Ca3AsP [P21/c] by r2SCAN+rVV10 -> volume 26 Å³/atom
YPdPtAu [Pmmm] by r²SCAN -> volume 18 Å³/atom
CsGaH4 [Pnma] by r²SCAN -> volume 19 Å³/atom
Cs2Sn2Se2S [C2/m] by r2SCAN+rVV10 -> volume 34 Å³/atom
AcGaAlH [P3m1] by r²SCAN -> volume 20 Å³/atom
Cs2PaI4Cl2 [C2/m] by r2SCAN+rVV10 -> volume 42 Å³/atom
Ag3OsBr8 [C222] by r2SCAN+rVV10 -> volume 28 Å³/atom
Rb3CdSn4 [Pmmn] by r²SCAN -> volume 41 Å³/atom